Calculated properties

* AgIn(SeO4)2 (C2/m): r2SCAN meta-GGA high-frequency dielectric constant 3.28, lattice contribution to the static dielectric constant 5.10, refractive index 1.81, double refraction 0.073, below-gap reflectance 0.083, electronic part of the polarisability (α_el) 18.0 Å³ per formula unit
* Ca6Si2NF (Fm-3m): r2SCAN meta-GGA (remark: has imaginary modes) high-frequency dielectric constant 13.8, refractive index 3.71, double refraction 0.000, below-gap reflectance 0.331, electronic part of the polarisability (α_el) 41.8 Å³ per formula unit, highest longitudinal-optic (LO) polar mode frequency 494 cm^-1
* Ag2ZnNiF6 (P-1): r2SCAN+U and HSE06 high-frequency dielectric constant 2.71, lattice contribution to the static dielectric constant 5.91, refractive index 1.64, double refraction 0.010, below-gap reflectance 0.059, electronic part of the polarisability (α_el) 10.6 Å³ per formula unit
* C16H12Ag2N8 (P-1): r2SCAN and r2SCAN+rVV10 high-frequency dielectric constant 3.02, lattice contribution to the static dielectric constant 0.91, refractive index 1.74, double refraction 0.325, below-gap reflectance 0.073, electronic part of the polarisability (α_el) 40.6 Å³ per formula unit